DFT results

1. monoclinic Na4CdUO6 (C2/m, No. 12): r2SCAN closest U–O contact distance 2.04 Å, closest Cd–O contact distance 2.29 Å, closest Na–O contact distance 2.33 Å
2. monoclinic Ca2LaPaBi4 (P2/m, No. 10): r2SCAN + spin-orbit coupling spin-orbit-induced spin splitting in the valence band 0.00 meV, valence-band spin-splitting coefficient α 0.00 eV Å, conduction-band spin splitting Δc 0.00 meV, coefficient α of the linear-in-k spin splitting in the conduction band 0.00 eV Å
3. monoclinic YSc2ZrAs4 (P2/m, No. 10): r2SCAN K0 97 GPa
4. rhombohedral BaScSe2 (R-3m, No. 166): r2SCAN+rVV10 atomic volume 26.4 Å^3/atom